First-principles data

Calculations on the reaction Mg(Me2amd)2* → Mg vacancy + Mg(Me2amd)2(g) (Me2amd = N,N'-dimethylacetamidinate) at a top Mg atom (originally bonded to 5 F) on MgF2(110) (1.58 nm² cell) with ωB97M-V//r²SCAN+rVV10 (remark: not checked against measurements; a state may be metastable; crowded by its periodic images) yield an energy to desorb the etch product of 4.12 eV.
Calculations on the reaction Al(OH)* + 2 F* → AlF2(OH)(g) at the added Al atom (originally bonded to 5 F) on α-AlF₃(011̄2) carrying one AlF₃ adspecies (1.92 nm² cell) with RPBE//r²SCAN+rVV10 (remark: not checked against measurements) yield an energy to desorb the etch product of 2.11 eV.
Calculations on the reaction Cu(NMe2)2* → Cu vacancy + Cu(NMe2)2(g) at a top Cu atom (originally bonded to 4 Cl) on CuCl₂(001) facet (1.67 nm² cell) with HSE06-D3(BJ)//r²SCAN+rVV10 (remark: not checked against measurements; a lower magnetic state may exist; a state may be metastable; another spin state is close in energy; its electronic state is in doubt) yield an energy to desorb the etch product of 2.80 eV.
Calculations on the reaction Sc(dmae)2* + F* → Sc vacancy + ScF(dmae)2(g) (dmae = 2-dimethylaminoethoxide) at a top Sc atom (originally bonded to 5 F) on 5-fold site on the ScF₃(100) surface (1.62 nm² cell) with ωB97M-V//r²SCAN+rVV10 (remark: not checked against measurements; a state may be metastable; includes a rearrangement of the surface; the vacancy's form may be peculiar to r2SCAN+rVV10) yield an energy to desorb the etch product of 6.14 eV.
Calculations on the reaction GaBr2* + F* → Ga vacancy + GaFBr2(g) at a top Ga atom (originally bonded to 6 F) on GaF3(01-12) at its sixfold site (2.01 nm² cell) with ωB97M-V//r²SCAN+rVV10 (remark: not checked against measurements; a state may be metastable) yield an energy to desorb the etch product of 3.64 eV.
With ωB97M-V//r²SCAN+rVV10, we obtain for the reaction Hf(NH2)4* → Hf vacancy + Hf(NH2)4(g) at a top Hf atom (originally bonded to 4 O and 3 Cl) on chlorinated monoclinic HfO₂(1̄11) surface at a Cl coverage of 9.2 nm⁻² (1.31 nm² cell) (remark: not checked against measurements; includes the strain of a crowded layer; may include a rearrangement of the surface) an energy to desorb the etch product of 4.69 eV.